DFT results

- Hf–Mg–Sc–O glass (26.2 at.% Hf, 8.4 at.% Mg, 1.8 at.% Sc and 63.6 at.% O): r2SCAN with HSE06's shift (remark: a learned potential made the glass) calculated Tauc-plot optical bandgap 5.50 eV, index of refraction (n) for 633 nm light 2.027
- Si–Ca–O–N glass (26.1 at.% Si, 13.4 at.% Ca, 50.2 at.% O and 10.3 at.% N): r2SCAN with HSE06's shift (remark: a learned potential made the glass) calculated Tauc-plot optical bandgap 5.90 eV, index of refraction (n) for 633 nm light 1.678
- In–Sn–Al–O glass (15.3 at.% In, 13.8 at.% Sn, 8.2 at.% Al and 62.8 at.% O): r2SCAN with HSE06's shift (remark: a learned potential made the glass) calculated Tauc-plot optical bandgap 2.51 eV, index of refraction (n) for 633 nm light 2.012
- Si–Ca–Al–O–N glass (30.4 at.% Si, 7.2 at.% Ca, 4.6 at.% Al, 23.7 at.% O and 34.1 at.% N): r2SCAN with HSE06's shift (remark: a learned potential made the glass) calculated Tauc-plot optical bandgap 4.98 eV, index of refraction (n) for 633 nm light 1.879
- Hf–Ti–Y–O glass (17.2 at.% Hf, 10.3 at.% Ti, 6.9 at.% Y and 65.5 at.% O): r2SCAN with HSE06's shift (remark: a learned potential made the glass) calculated Tauc-plot optical bandgap 4.52 eV, index of refraction (n) for 633 nm light 2.136
- AsSbSe glass (atomic ratio As:Sb:Se = 37:13:50): r2SCAN with HSE06's shift (remark: a learned potential made the glass; this method failed a lab check: Tauc gap, between like materials) calculated Tauc-plot optical bandgap 1.35 eV
- Si–Y–O–N glass (34.9 at.% Si, 4.8 at.% Y, 27.2 at.% O and 33.2 at.% N): r2SCAN with HSE06's shift (remark: a learned potential made the glass) calculated Tauc-plot optical bandgap 4.92 eV, index of refraction (n) for 633 nm light 1.868
- Hf–Al–O glass (28.2 at.% Hf, 6.2 at.% Al and 65.6 at.% O): r2SCAN with HSE06's shift (remark: a learned potential made the glass) calculated Tauc-plot optical bandgap 5.50 eV, index of refraction (n) for 633 nm light 2.043
- amorphous Al40Si40Ba20 oxide: r2SCAN with HSE06's shift (remark: a learned potential made the glass) calculated Tauc-plot optical bandgap 6.30 eV, index of refraction (n) for 633 nm light 1.596
- Si–Sr–O–N glass (28.9 at.% Si, 9.6 at.% Sr, 49.8 at.% O and 11.7 at.% N): r2SCAN with HSE06's shift (remark: a learned potential made the glass) calculated Tauc-plot optical bandgap 5.56 eV, index of refraction (n) for 633 nm light 1.643
- La–Zr–Al–O glass (13.1 at.% La, 13.1 at.% Zr, 11.2 at.% Al and 62.6 at.% O): r2SCAN with HSE06's shift (remark: a learned potential made the glass) calculated Tauc-plot optical bandgap 5.49 eV, index of refraction (n) for 633 nm light 1.996
- Hf–Mg–O glass (29.6 at.% Hf, 5.6 at.% Mg and 64.8 at.% O): r2SCAN with HSE06's shift (remark: a learned potential made the glass) calculated Tauc-plot optical bandgap 5.52 eV, index of refraction (n) for 633 nm light 2.057
- amorphous La50Hf24Lu13Zr13 oxide: r2SCAN with HSE06's shift (remark: a learned potential made the glass) calculated Tauc-plot optical bandgap 5.25 eV, index of refraction (n) for 633 nm light 2.063
- Ta–Zr–O glass (21.2 at.% Ta, 8.6 at.% Zr and 70.2 at.% O): r2SCAN with HSE06's shift (remark: a learned potential made the glass) calculated Tauc-plot optical bandgap 4.70 eV, index of refraction (n) for 633 nm light 2.144
- GeSe glass (atomic ratio Ge:Se = 31:69): r2SCAN with HSE06's shift (remark: a learned potential made the glass; this method failed a lab check: Tauc gap, between like materials) calculated Tauc-plot optical bandgap 1.56 eV
- InGeTe glass (atomic ratio In:Ge:Te = 16:18:66): r2SCAN with HSE06's shift (remark: a learned potential made the glass; this method failed a lab check: Tauc gap, between like materials) calculated Tauc-plot optical bandgap 0.595 eV